Simulation summary

At the r2SCAN meta-GGA level, rhombohedral Ga1 La1 Rh2 [No. 166] shows a gallium electric field gradient (V<sub>zz</sub>) of 8.70 ×10²¹ V/m², a Ga quadrupolar asymmetry parameter η<sub>Q</sub> of 0.00, a magnitude of e²qQ/h at the Ga site of 36.0 MHz and a highest Ga NQR frequency of 18.0 MHz.
At the r2SCAN meta-GGA level, the 155Gd Mössbauer spectrum of cubic Gd1 Mg1 Zn2 [No. 225] shows a δ(Gd) relative to the SmPd<sub>3</sub> source of 0.44 mm/s, a signed quadrupole coupling constant (QCC) of Gd of -0.29 mm/s, a gadolinium electric field gradient (V<sub>zz</sub>) of -0.65 ×10²¹ V/m² and a Gd quadrupolar asymmetry parameter η<sub>Q</sub> of 0.00.